First-principles data

- orthorhombic Ac1 O9 V3 in No. 20: r2SCAN meta-GGA electric field gradient (EFG) V_zz at actinium nuclei 18.2 ×10²¹ V/m², asymmetry parameter of the electric field gradient at Ac 0.22
- tetragonal P2 Sb1 Ti5 in No. 140: r2SCAN meta-GGA electric field gradient (EFG) V_zz at antimony nuclei 7.02 ×10²¹ V/m², asymmetry parameter of the electric field gradient at Sb 0.00, Sb quadrupolar coupling magnitude 92.2 MHz, highest nuclear quadrupole resonance frequency of antimony 27.7 MHz, electric field gradient (EFG) V_zz at phosphorus nuclei 3.30 ×10²¹ V/m², asymmetry parameter of the electric field gradient at P 0.06
- Zr2Pd4Au3 in C2/m: r2SCAN meta-GGA electric field gradient (EFG) V_zz at zirconium nuclei 1.79 ×10²¹ V/m², asymmetry parameter of the electric field gradient at Zr 0.25, Zr quadrupolar coupling magnitude 7.62 MHz, highest nuclear quadrupole resonance frequency of zirconium 2.26 MHz
- Ag3SnTe4 in I-42m: r2SCAN+rVV10 electric field gradient (EFG) V_zz at tin nuclei -0.22 ×10²¹ V/m², asymmetry parameter of the electric field gradient at Sn 0.00, electric field gradient (EFG) V_zz at tellurium nuclei 38.4 ×10²¹ V/m², asymmetry parameter of the electric field gradient at Te 0.01